{"compound": "ordered Sr0.8Ca0.2Te (1 1 2) surface", "space_group": "I4/mmm, no. 139", "system": "terminated by SrTe over SrTe and CaTe", "method": "r2SCAN+rVV10", "surface formation energy [J m⁻²]": 0.52}
{"compound": "RhBi3", "space_group": "Pnma", "system": "(101) surface, ending in Bi over Bi, Bi and Bi", "method": "r2SCAN+rVV10", "surface formation energy [J m⁻²]": 0.41}
{"compound": "MnBa2S3 (1 0 0) surface", "space_group": "Pnma, no. 62", "system": "terminated by Ba over S (out of MnS), Ba, S, Mn (out of MnS) and S", "method": "r2SCAN+rVV10", "surface formation energy [J m⁻²]": 0.82}
{"compound": "Zr7Ba2O16 (11-23) surface", "space_group": "R-3, no. 148", "system": "terminated by 2 O over 3 O", "method": "DFT (r2SCAN)", "surface formation energy [J m⁻²]": 0.85}
{"compound": "epsilon-Fe2N (10-10) surface", "space_group": "P-31m, no. 162", "system": "terminated by a half layer of Fe2N over Fe2N and Fe2N", "method": "DFT (r2SCAN)", "surface formation energy [J m⁻²]": 1.50}
{"compound": "TaScGe (1 0 0) surface", "space_group": "P4/nmm, no. 129", "system": "terminated by TaScGe over TaScGe", "method": "DFT (r2SCAN)", "surface formation energy [J m⁻²]": 2.07}
{"compound": "GaMgNd (10-10) surface", "space_group": "P-62m, no. 189", "system": "terminated by Nd over Ga", "method": "DFT (r2SCAN)", "surface formation energy [J m⁻²]": 1.25}
{"compound": "SrSeO3 (1 0 0) surface", "space_group": "Pnma, no. 62", "system": "terminated by O over Se", "method": "DFT (r2SCAN)", "surface formation energy [J m⁻²]": 0.34}
{"compound": "Co21Ge2B6", "space_group": "Fm-3m", "system": "(111) surface, ending in 3 Co over 3 Co and 3 B", "method": "DFT (r2SCAN)", "surface formation energy [J m⁻²]": 2.29}
{"compound": "Ge2MoO6", "space_group": "C2/c", "system": "(11-1) surface, ending in O over Ge", "method": "r2SCAN+U", "surface formation energy [J m⁻²]": 0.58}
{"compound": "Ba3Sb4O (0 1 0) surface", "space_group": "P2_1/c, no. 14", "system": "terminated by BaSb over 2 Sb", "method": "r2SCAN+rVV10", "surface formation energy [J m⁻²]": 0.65}
{"compound": "Fe3VHf2 (01-12) surface", "space_group": "R-3m, no. 166", "system": "terminated by a half layer of VFe over Hf", "method": "DFT (r2SCAN)", "surface formation energy [J m⁻²]": 2.63}
{"compound": "Cu2AgSbTe4 (1 0 1) surface", "space_group": "I-42m, no. 121", "system": "terminated by a half layer of Ag over Te", "method": "r2SCAN+rVV10", "surface formation energy [J m⁻²]": 0.46}
{"compound": "Pt3Ge", "space_group": "C2/m", "system": "(11-1) surface, ending in Pt over PtGe", "method": "DFT (r2SCAN)", "surface formation energy [J m⁻²]": 1.42}
{"compound": "AlHf2 (1 0 0) surface", "space_group": "I4/mcm, no. 140", "system": "terminated by a half layer of Al over Hf", "method": "DFT (r2SCAN)", "surface formation energy [J m⁻²]": 2.17}
{"compound": "Mn3Si (1 0 0) surface", "space_group": "Pmmn, no. 59", "system": "terminated by Mn3Si over Mn3Si", "method": "DFT (r2SCAN)", "surface formation energy [J m⁻²]": 1.62}
{"compound": "GdNaSe2 (0001) surface", "space_group": "R-3m, no. 166", "system": "terminated by a half layer of Na over Se", "method": "r2SCAN+rVV10", "surface formation energy [J m⁻²]": 0.59}
{"compound": "Ir3Ba4O10 (0 0 1) surface", "space_group": "Cmce, no. 64", "system": "terminated by a half layer of O over O", "method": "DFT (r2SCAN)", "surface formation energy [J m⁻²]": 0.93}
{"compound": "rutile-type CaCl2 (1 1 0) surface", "system": "terminated by Cl over Ca2Cl2", "method": "r2SCAN+rVV10", "surface formation energy [J m⁻²]": 0.36}
{"compound": "Ru2SrGe2 (1 0 1) surface", "space_group": "I4/mmm, no. 139", "system": "terminated by a half layer of Sr over Ru", "method": "DFT (r2SCAN)", "surface formation energy [J m⁻²]": 1.74}
{"compound": "rock-salt ZrN (1 1 1) surface", "space_group": "Fm-3m, no. 225", "system": "terminated by a half layer of Zr over N", "method": "DFT (r2SCAN)", "surface formation energy [J m⁻²]": 2.91}
{"compound": "AgSCN", "space_group": "C2/c", "system": "(10-1) surface, ending in S over C", "method": "DFT (r2SCAN)", "surface formation energy [J m⁻²]": 0.10}
{"compound": "C15 Ni2Zr (1 1 0) surface", "system": "terminated by a half layer of Ni over ZrNi", "method": "DFT (r2SCAN)", "surface formation energy [J m⁻²]": 2.18}
{"compound": "C3H6MnN4O4", "space_group": "Pca21", "system": "(110) surface, ending in H over H3O", "method": "r2SCAN+rVV10", "surface formation energy [J m⁻²]": 0.39}